Calculated properties

| formula | case | method | remark | result |
|---|---|---|---|---|
| N vacancy in the near-interface region of Si3N4 on polar-face Al0.25Ga0.75N | 5.3 Å into the amorphous Si3N4 from interface 2, the N face, (000-1), of Al0.25Ga0.75N against Si3N4, total charge +2, reaction: H in the N vacancy → the vacancy + H on a nearby anion | HSE06 | one path at one site in one model; a route with other bond changes is lower; not checked against measurements | forward barrier 1.77 eV |
| O vacancy in the interface region of GeO2 on Ge(001), model 2 | 1.5 Å into the Ge from interface 1, total charge 0, reaction: Ge-Ge + H2 → Ge-H + H-Ge | RPBE | one path at one site in one model; not checked against measurements | forward barrier 2.45 eV |
| near-interface oxygen vacancy at the Al2O3/In0.5Ga0.5As(001) interface with cation termination | 0.0 Å into the amorphous Al2O3 from interface 2, the lower cation-terminated (001) face of In0.5Ga0.5As against Al2O3, total charge +1, reaction: H in the O vacancy → the vacancy + H on a nearby anion | HSE06 | one path at one site in one model; not checked against measurements | forward barrier 1.92 eV |
| N3≡Ga• dangling bond near the Al2O3/Al0.25Ga0.75N(0001) interface | 0.9 Å into the Al0.25Ga0.75N from interface 1, the Ga face, (0001), of Al0.25Ga0.75N against Al2O3, total charge 0, reaction: among the atoms of Ga-F + H2O, a step that breaks Ga-F, O-Al, Al-F and O-H and forms O-H, Al-O and Al-F | r2SCAN | one path at one site in one model; a more direct path may be much lower; the reactants have a lower arrangement; not checked against measurements | forward barrier 0.86 eV |
| •Si≡C_3 centre near the polar-face 4H-SiC/SiO2 interface | 0.8 Å into the 4H-SiC from interface 1, the Si face, (0001), of 4H-SiC against SiO2, total charge 0, reaction: Si-F → bare Si + F in a nearby bond | HSE06 | one path at one site in one model; the bonds that change differ from those named; not checked against measurements | forward barrier 1.93 eV; reverse barrier 0.32 eV; reaction energy (final less initial state) 1.61 eV |
| a Ge dangling bond (backed by two Si and one Ge) near the interface of SiO2 on relaxed Si0.75Ge0.25(001) | 0.9 Å into the Si0.75Ge0.25 from interface 1, total charge 0, reaction: Ge• + HF → Ge-F + H | RPBE | one path at one site in one model; the released atom ends up bonded, not free; not checked against measurements | forward barrier 1.25 eV |
| intact Si–N bond near the interface between Si4O5N2 and Si(001) | 0.9 Å into the Si from interface 1, total charge 0, reaction: Si-N + H2 → Si-H + H-N | r²SCAN+rVV10 | one path at one site in one model; not checked against measurements | forward barrier 1.44 eV; reverse barrier 2.16 eV; reaction energy (final less initial state) -0.71 eV |
| an O vacancy near the interface of SiO2 on the polar faces of Al0.25Ga0.75N | 5.9 Å into the amorphous SiO2 from interface 1, the metal face, (0001), of Al0.25Ga0.75N against SiO2, total charge 0, reaction: among the atoms of Si-Si + H2, a step that breaks H-H and forms Si-H and Si-H | r2SCAN | one path at one site in one model; a more direct path may be much lower; may include a change elsewhere in the stack; the reactants have a lower arrangement; not checked against measurements | forward barrier 1.54 eV |